| compound | space group | system | method | result |
|---|---|---|---|---|
| WAlSi | P3212 | (0001) surface | DFT (LDA) | work function 4.56 eV |
| Tl$_5$Nb$_2$S$_4$Br$_9$ | Immm | (0 1 1) surface | r2SCAN+rVV10 | surface energy 0.26 J/m² |
| CaTi(BO$_3$)$_2$ | R$\bar{3}$ | neutral oxygen vacancy, O-rich conditions | DFT-r2SCAN | defect formation energy 6.43 eV |
| Ca4NF5 | Immm | - | DFT-HSE06 | calculated least direct gap 3.58 eV; density 2.96 g/cm³; energy above competing phases 32 meV/atom |